{"compound": "Hf2 O8 Si1 Zr1", "space_group": "No. 25", "system": "in the Hf2ZrTiO8 lattice", "method": "AM05", "calculated minimum direct band gap [eV]": 1.402}
{"compound": "Sn3As4", "space_group": "P-43m", "method": "GGA-PBE", "second-order elastic constant C44 [GPa]": 25.59, "ν_VRH": 0.258, "polycrystalline longitudinal elastic wave velocity v_l [km s⁻¹]": 3.399, "v_t (polycrystal) [km s⁻¹]": 1.940, "elastic Debye temperature θ_D [K]": 209.3}